Relaxed structures from a DFT study of Ti on Si's site at the C core of the 30° Shockley partial in SiC (F-43m)

They can include metastable forms and reference structures, such as a clean host or a free molecule. Learned potentials proposed many of the starting structures, and made any amorphous part.

The defect in the dipole's cell (C288Si287Ti), relaxed in r2SCAN:
576
Lattice="16.4965 -15.1155 0.7512 15.6266 15.1155 -0.6638 0 0 12.3218" pbc="T T T"
C 9.607 7.233 -0.28
Si 20.34 5.344 -0.166
C 20.32 7.222 -0.169
Si 11.405 7.855 -0.194
Si 22.091 7.855 -0.223
C 11.424 9.749 -0.17
Si 18.617 2.829 -0.082
C 13.219 4.707 -0.15
C 18.571 4.712 -0.125
Si 15.002 5.334 -0.126
C 14.985 7.222 -0.134
Si 16.766 7.848 -0.127
C 16.77 9.735 -0.101
Si 13.22 10.371 -0.107
Si 18.547 10.359 -0.117
C 18.566 12.245 -0.062
Si 11.661 0.288 0.033
C 13.268 12.261 -0.035
Si 15.067 12.897 -0.014
Si 9.993 -2.286 0.25
Si 20.633 -2.187 0.175
C 9.991 -0.426 0.183
C 22.52 -5.33 0.313
C 24.322 -2.758 0.331
Si 8.251 -4.826 0.381
Si 24.315 -4.679 0.383
C 8.272 -3.009 0.392
C 6.46 -5.398 0.462
Si 4.702 -2.236 0.562
Si 26.15 -2.173 0.652
C 4.718 -0.337 0.688
C 31.682 -0.322 0.848
Si 3.036 0.321 0.758
Si 29.928 0.317 0.899
C 3.231 2.212 0.917
C 26.304 -0.285 0.956
Si 5.052 2.821 0.977
Si 26.524 2.893 1.138
C 5.096 4.715 1.056
C 26.545 4.764 1.172
Si 6.9 5.325 1.182
Si 8.707 7.875 1.235
C 7.337 -0.522 1.336
C 8.775 2.128 1.289
C 24.752 2.347 1.258
C 10.52 4.696 1.317
Si 22.994 5.385 1.289
C 22.983 7.252 1.3
Si 10.557 2.801 1.368
Si 21.271 2.845 1.4
C 15.901 4.708 1.423
C 21.235 4.727 1.366
Si 12.31 5.33 1.374
Si 17.676 5.337 1.415
C 12.302 7.223 1.36
C 17.656 7.221 1.408
Si 14.091 7.849 1.403
Si 19.431 7.846 1.382
C 14.105 9.74 1.432
C 19.427 9.726 1.405
C 23.088 -0.309 1.489
Si 19.601 0.32 1.547
C 14.176 2.192 1.463
C 19.515 2.204 1.462
Si 15.949 2.823 1.467
Si 15.891 10.367 1.45
C 15.931 12.258 1.514
Si 17.716 12.893 1.505
C 12.529 -0.33 1.614
C 17.846 -0.318 1.578
Si 8.984 0.245 1.586
Si 14.282 0.307 1.576
Si 24.728 0.528 1.592
C 14.401 -12.903 1.695
Si 16.184 -12.272 1.674
C 16.231 -10.382 1.732
Si 18.017 -9.754 1.742
Si 16.221 -4.72 1.736
C 16.174 -2.835 1.684
Si 12.611 -2.217 1.707
Si 17.943 -2.203 1.68
Si 12.691 -9.739 1.782
C 12.692 -7.86 1.8
C 18.032 -7.864 1.763
Si 14.466 -7.233 1.766
Si 19.819 -7.237 1.797
C 14.448 -5.349 1.753
C 19.811 -5.345 1.777
Si 10.892 -4.75 1.826
Si 21.598 -4.71 1.825
C 10.864 -2.877 1.796
C 21.557 -2.821 1.76
Si 23.334 -2.157 1.782
C 23.413 -7.881 1.913
Si 9.136 -7.255 1.903
C 9.127 -5.39 1.921
Si 7.351 -2.323 1.878
C 25.22 -5.329 1.96
Si 5.572 -4.771 2.018
Si 27.026 -4.726 2.11
C 5.582 -2.901 2.051
C 27.066 -2.833 2.188
Si 5.775 0.266 2.152
Si 28.884 -2.216 2.264
C 2.18 -0.327 2.289
Si 0.436 0.315 2.334
C 29.03 -0.322 2.418
Si 27.297 0.323 2.506
C 5.98 2.151 2.507
C 27.378 2.224 2.648
Si 25.662 5.383 2.736
Si 7.809 2.739 2.763
Si 23.891 2.947 2.826
C 7.81 4.661 2.753
C 23.877 4.798 2.818
Si 9.604 5.318 2.831
C 9.607 7.227 2.801
C 22.164 2.225 2.941
C 13.217 4.705 2.932
Si 20.342 5.348 2.914
C 14.986 7.222 2.946
C 20.323 7.228 2.911
Si 11.402 7.853 2.887
Si 22.094 7.864 2.857
C 11.42 9.75 2.911
Si 22.224 0.333 3.039
C 11.479 2.18 2.953
C 16.855 2.197 3.019
Si 13.263 2.817 2.982
Si 18.618 2.831 2.997
C 18.573 4.714 2.954
Si 15.001 5.334 2.955
Si 16.768 7.85 2.953
C 16.776 9.738 2.979
Si 13.216 10.37 2.975
Si 18.556 10.364 2.963
C 13.259 12.262 3.049
C 18.596 12.256 3.016
C 15.195 -0.322 3.121
C 20.487 -0.309 3.115
Si 11.585 0.297 3.126
Si 16.947 0.311 3.104
Si 15.056 12.896 3.069
C 17.056 -12.904 3.204
Si 18.852 -12.274 3.216
C 13.515 -2.844 3.245
C 18.855 -2.832 3.245
Si 15.274 -2.207 3.213
C 9.793 -0.35 3.221
Si 13.529 -12.267 3.255
C 13.568 -10.378 3.306
C 18.903 -10.383 3.283
Si 15.347 -9.75 3.282
Si 20.699 -9.761 3.336
C 15.355 -7.862 3.302
Si 17.136 -7.235 3.3
C 11.791 -5.367 3.349
C 17.121 -5.347 3.285
Si 13.555 -4.727 3.295
Si 18.902 -4.718 3.3
Si 9.947 -2.228 3.322
Si 20.629 -2.193 3.26
C 10.033 -7.87 3.416
C 20.72 -7.863 3.351
Si 11.805 -7.242 3.355
Si 22.515 -7.235 3.425
C 22.521 -5.326 3.393
C 24.331 -2.748 3.408
C 6.455 -5.378 3.542
Si 8.22 -4.745 3.465
Si 24.318 -4.676 3.462
C 8.184 -2.831 3.474
Si 4.761 -2.246 3.638
Si 26.18 -2.185 3.73
C 4.928 -0.352 3.739
Si 3.136 0.303 3.819
C 31.652 -0.323 3.937
C 26.42 -0.318 4.048
Si 29.905 0.317 3.991
Si 24.774 0.527 3.957
C 3.256 2.199 3.99
Si 5.068 2.812 4.048
C 5.101 4.711 4.127
Si 26.538 2.901 4.224
C 24.781 2.341 4.344
C 26.551 4.769 4.255
Si 6.904 5.32 4.255
Si 8.707 7.874 4.313
C 8.747 2.126 4.398
C 10.516 4.692 4.401
C 21.234 4.729 4.446
Si 22.993 5.39 4.376
C 12.302 7.221 4.44
C 22.983 7.256 4.38
C 14.183 2.194 4.541
C 19.513 2.206 4.543
Si 10.55 2.795 4.458
Si 15.953 2.825 4.546
Si 21.268 2.847 4.483
C 15.904 4.71 4.503
Si 12.309 5.328 4.455
Si 17.678 5.338 4.495
C 17.657 7.222 4.488
Si 14.091 7.849 4.483
Si 19.432 7.848 4.463
C 14.106 9.739 4.511
C 19.428 9.727 4.488
Si 15.893 10.368 4.529
C 23.197 -0.272 4.595
Si 14.287 0.307 4.636
Si 19.591 0.321 4.637
C 15.934 12.258 4.588
Si 17.721 12.895 4.577
C 12.538 -0.331 4.657
C 17.841 -0.318 4.662
C 14.393 -12.903 4.777
Si 16.178 -12.271 4.756
C 16.228 -10.381 4.813
Si 18.014 -9.75 4.823
C 18.031 -7.86 4.844
Si 14.467 -7.233 4.849
C 14.449 -5.35 4.836
Si 16.222 -4.72 4.818
C 10.861 -2.863 4.841
C 16.175 -2.835 4.767
C 21.573 -2.807 4.839
Si 12.614 -2.216 4.771
Si 17.942 -2.203 4.762
Si 8.928 0.261 4.814
Si 12.695 -9.737 4.864
C 12.695 -7.859 4.884
Si 19.82 -7.233 4.877
C 19.815 -5.34 4.857
Si 10.892 -4.743 4.888
Si 21.603 -4.701 4.904
Si 23.363 -2.139 4.87
C 23.415 -7.884 4.989
Si 9.137 -7.253 4.965
C 9.128 -5.387 4.966
C 25.218 -5.329 5.04
Si 5.573 -4.77 5.109
Si 7.338 -2.299 5.116
Si 27.024 -4.727 5.195
C 5.577 -2.902 5.161
C 27.061 -2.834 5.281
C 2.197 -0.324 5.333
Si 28.877 -2.21 5.353
Si 0.447 0.315 5.39
Si 5.717 0.292 5.379
C 29.005 -0.316 5.522
Si 27.25 0.336 5.606
C 5.953 2.18 5.602
C 7.339 -0.487 5.682
C 27.378 2.229 5.735
C 7.805 4.678 5.834
Si 25.657 5.387 5.816
Si 7.796 2.765 5.854
Si 23.896 2.906 5.895
C 23.881 4.778 5.893
Si 9.603 5.325 5.912
C 9.607 7.232 5.881
Si 22.093 7.86 5.938
C 11.501 2.186 6.031
C 22.161 2.226 6.016
C 13.224 4.711 6.012
C 18.573 4.714 6.036
Si 15.005 5.338 6.035
Si 20.341 5.347 5.995
C 14.988 7.224 6.027
C 20.323 7.226 5.991
Si 11.404 7.855 5.967
Si 16.768 7.85 6.033
C 11.424 9.749 5.991
Si 18.55 10.362 6.043
Si 22.258 0.344 6.102
C 16.855 2.197 6.1
Si 13.274 2.825 6.06
Si 18.619 2.831 6.078
C 16.773 9.737 6.06
Si 13.22 10.371 6.054
C 18.57 12.248 6.098
C 13.269 12.262 6.126
Si 15.068 12.898 6.148
C 15.184 -0.32 6.201
C 20.504 -0.302 6.179
Si 11.673 0.3 6.188
Si 16.941 0.311 6.185
C 17.061 -12.904 6.278
Si 13.528 -12.267 6.34
Si 18.857 -12.274 6.289
C 13.507 -2.839 6.323
C 18.858 -2.829 6.324
Si 15.27 -2.205 6.292
Si 20.633 -2.186 6.336
C 9.979 -0.361 6.253
C 13.568 -10.378 6.388
C 18.905 -10.383 6.357
Si 15.347 -9.75 6.364
Si 20.701 -9.763 6.41
C 15.357 -7.862 6.384
C 20.721 -7.865 6.429
Si 11.8 -7.235 6.434
Si 17.137 -7.234 6.381
C 11.781 -5.357 6.425
C 17.124 -5.346 6.366
Si 13.55 -4.723 6.374
Si 18.904 -4.717 6.381
Si 9.994 -2.252 6.393
C 10.024 -7.854 6.497
Si 22.514 -7.234 6.501
C 22.519 -5.328 6.472
Si 8.255 -4.814 6.537
Si 24.314 -4.678 6.543
C 8.277 -2.992 6.536
C 24.322 -2.758 6.491
C 6.465 -5.391 6.621
Si 4.708 -2.233 6.72
Si 26.15 -2.173 6.813
C 4.737 -0.335 6.834
Si 3.048 0.32 6.913
C 31.683 -0.322 7.012
C 26.304 -0.285 7.117
Si 29.929 0.317 7.061
C 3.235 2.213 7.076
Si 5.055 2.827 7.132
C 5.096 4.721 7.212
Si 26.524 2.894 7.3
C 26.546 4.765 7.333
Si 6.899 5.338 7.332
C 7.374 -0.495 7.426
C 24.752 2.348 7.419
Si 8.707 7.88 7.393
C 8.785 2.156 7.454
Si 10.566 2.815 7.528
C 10.526 4.707 7.478
C 21.236 4.729 7.527
Si 12.315 5.337 7.535
Si 22.995 5.388 7.45
C 12.305 7.228 7.521
C 22.984 7.256 7.461
Si 19.434 7.851 7.543
C 14.185 2.197 7.624
C 19.516 2.206 7.624
Si 15.954 2.827 7.628
Si 21.272 2.846 7.561
C 15.905 4.712 7.584
Si 17.679 5.34 7.576
C 17.659 7.224 7.569
Si 14.094 7.853 7.564
C 14.107 9.743 7.593
C 19.433 9.732 7.565
Si 15.894 10.37 7.611
C 17.847 -0.317 7.74
C 23.088 -0.308 7.65
Si 9.015 0.277 7.707
Si 14.292 0.31 7.731
Si 19.601 0.321 7.709
C 15.935 12.26 7.675
Si 17.722 12.895 7.665
Si 16.184 -12.272 7.835
C 16.175 -2.834 7.846
Si 17.944 -2.202 7.841
C 12.547 -0.325 7.759
Si 24.728 0.529 7.753
C 14.402 -12.903 7.856
C 16.231 -10.382 7.893
Si 18.017 -9.754 7.903
Si 12.692 -9.739 7.943
C 18.032 -7.863 7.925
Si 14.466 -7.233 7.927
C 14.448 -5.349 7.914
C 19.811 -5.345 7.938
Si 16.222 -4.719 7.897
C 10.866 -2.863 7.938
C 21.557 -2.82 7.921
Si 12.617 -2.211 7.862
Si 23.334 -2.157 7.943
C 12.693 -7.859 7.961
Si 19.819 -7.236 7.957
Si 10.894 -4.739 7.979
Si 21.598 -4.709 7.985
Si 7.362 -2.294 8.014
C 23.412 -7.872 8.067
Si 9.136 -7.246 8.064
C 9.126 -5.375 8.081
C 25.22 -5.325 8.12
Si 5.578 -4.762 8.177
C 5.594 -2.889 8.208
Si 27.027 -4.724 8.27
C 27.067 -2.832 8.348
Si 5.803 0.283 8.284
Si 28.884 -2.216 8.425
C 2.193 -0.325 8.448
Si 0.444 0.315 8.494
C 29.03 -0.322 8.579
Si 27.297 0.324 8.667
C 5.988 2.166 8.662
C 27.379 2.224 8.809
Si 7.811 2.79 8.904
C 7.804 4.698 8.897
Si 25.661 5.385 8.896
Si 23.891 2.948 8.987
C 23.877 4.8 8.979
Si 9.605 5.333 8.987
C 9.609 7.238 8.961
Si 11.405 7.859 9.048
Si 22.096 7.868 9.017
C 11.488 2.191 9.109
C 22.164 2.225 9.102
Si 13.269 2.823 9.141
C 13.222 4.711 9.092
C 18.575 4.716 9.115
Si 15.004 5.337 9.116
Si 20.344 5.35 9.075
C 14.989 7.225 9.107
C 20.325 7.231 9.072
Si 16.77 7.852 9.114
C 16.779 9.741 9.14
C 11.422 9.754 9.072
Si 13.218 10.373 9.135
Si 18.56 10.367 9.124
Si 22.224 0.333 9.201
C 16.857 2.198 9.181
Si 18.62 2.832 9.158
C 13.261 12.264 9.209
C 18.603 12.26 9.176
Si 15.059 12.898 9.229
C 9.859 -0.358 9.279
C 15.194 -0.321 9.283
C 20.487 -0.309 9.277
Si 11.608 0.305 9.264
Si 16.947 0.312 9.266
C 17.059 -12.904 9.365
Si 13.529 -12.266 9.416
Si 18.855 -12.274 9.375
C 18.905 -10.383 9.444
Si 15.347 -9.75 9.443
C 17.122 -5.347 9.447
C 13.514 -2.842 9.404
C 18.855 -2.831 9.406
Si 15.274 -2.206 9.374
Si 20.629 -2.193 9.422
C 13.568 -10.377 9.467
Si 20.701 -9.759 9.495
C 15.356 -7.862 9.463
C 20.721 -7.862 9.511
Si 11.804 -7.238 9.514
Si 17.136 -7.234 9.461
C 11.789 -5.362 9.505
Si 13.554 -4.724 9.455
Si 18.902 -4.718 9.462
Si 9.958 -2.215 9.468
C 10.033 -7.866 9.576
Si 22.515 -7.232 9.584
C 22.522 -5.325 9.553
Si 8.219 -4.728 9.627
Si 24.318 -4.674 9.623
C 8.182 -2.794 9.634
C 24.331 -2.747 9.568
C 6.458 -5.371 9.703
Si 4.772 -2.243 9.796
Si 26.18 -2.184 9.891
C 4.962 -0.348 9.894
Si 3.151 0.304 9.978
C 31.656 -0.323 10.096
Si 24.774 0.527 10.118
C 3.26 2.199 10.15
C 26.42 -0.317 10.209
Si 29.907 0.317 10.151
Si 5.07 2.814 10.206
C 5.104 4.713 10.287
Si 26.538 2.901 10.385
C 26.551 4.77 10.414
Si 6.904 5.33 10.412
C 8.727 2.245 10.505
C 24.781 2.342 10.504
Si 22.993 5.39 10.537
C 22.982 7.256 10.541
Si 8.708 7.878 10.475
Si 10.549 2.815 10.603
Si 21.268 2.847 10.645
C 10.523 4.71 10.559
C 21.234 4.729 10.607
Si 12.314 5.336 10.615
C 12.305 7.227 10.601
C 17.657 7.221 10.649
Si 19.431 7.846 10.624
Si 14.093 7.852 10.644
C 19.426 9.725 10.65
C 14.181 2.193 10.702
C 19.512 2.205 10.704
Si 15.952 2.824 10.708
C 15.903 4.709 10.664
Si 17.677 5.338 10.656
C 14.107 9.742 10.672
Si 15.894 10.369 10.689
C 15.936 12.259 10.749
Si 17.723 12.895 10.737
C 12.532 -0.33 10.819
C 17.838 -0.318 10.825
C 23.197 -0.272 10.756
Si 14.284 0.307 10.799
Si 19.59 0.32 10.798
C 14.395 -12.903 10.937
Si 16.18 -12.271 10.916
C 16.173 -2.835 10.929
Si 12.61 -2.216 10.932
Si 17.941 -2.203 10.924
C 16.229 -10.381 10.974
Si 18.016 -9.751 10.984
Si 12.695 -9.736 11.024
C 12.694 -7.857 11.043
C 18.032 -7.86 11.005
Si 14.467 -7.232 11.009
Si 19.821 -7.233 11.039
C 14.448 -5.348 10.996
C 19.815 -5.34 11.019
Si 10.891 -4.742 11.047
Si 16.221 -4.72 10.979
C 10.857 -2.864 10.999
C 21.574 -2.807 11.001
Si 23.364 -2.139 11.031
Ti 8.89 0.266 10.969
Si 9.136 -7.25 11.124
C 9.126 -5.382 11.125
Si 21.604 -4.702 11.066
C 23.415 -7.878 11.151
C 25.219 -5.326 11.202
Si 5.571 -4.774 11.27
C 5.571 -2.91 11.323
Si 7.329 -2.305 11.308
Si 27.025 -4.725 11.356
C 27.061 -2.833 11.442
Si 28.878 -2.21 11.514
C 2.202 -0.323 11.491
Si 0.449 0.315 11.548
Si 5.711 0.291 11.562
C 29.006 -0.316 11.682
Si 27.251 0.336 11.767
C 5.946 2.183 11.765
C 27.378 2.229 11.895
C 7.284 -0.534 11.995
Si 7.783 2.776 12.004
C 7.802 4.687 12
Si 25.657 5.386 11.975
Si 23.896 2.906 12.056
C 23.88 4.778 12.054
Si 9.604 5.327 12.072
C 11.484 2.176 12.186
C 22.161 2.226 12.177
Si 13.266 2.82 12.218
C 20.503 -0.303 12.34
Si 16.936 0.31 12.348
Si 22.258 0.344 12.263
C 16.852 2.196 12.262
C 17.062 -12.905 12.438
Si 18.858 -12.275 12.45
C 15.176 -0.321 12.366
Si 13.528 -12.267 12.5
C 13.568 -10.378 12.548
C 18.907 -10.384 12.518
Si 15.347 -9.75 12.524
C 15.357 -7.862 12.544
Si 17.137 -7.234 12.542
C 17.123 -5.347 12.527
Si 13.548 -4.723 12.536
Si 18.904 -4.717 12.541
C 13.502 -2.839 12.486
C 18.858 -2.83 12.484
Si 15.266 -2.206 12.455
Si 20.703 -9.765 12.573
C 20.722 -7.867 12.591
Si 11.799 -7.235 12.594
C 11.779 -5.356 12.587
C 10.024 -7.855 12.656
Si 22.515 -7.237 12.666
